Calculated properties

single F atom on free-standing graphene, divacancy with 4 rim C → O substitutions, at the penetration transition state by r2SCAN+rVV10 → distance d from the membrane midplane 0.00 Å, net atomic charge of F from Bader analysis -0.54 e, magnetic moment of F inside the projector-augmented-wave sphere 0.34 μ_B, d_min(guest F–sheet O) 2.12 Å, largest sheet-atom displacement 0.61 Å, membrane deformation energy 1.12 eV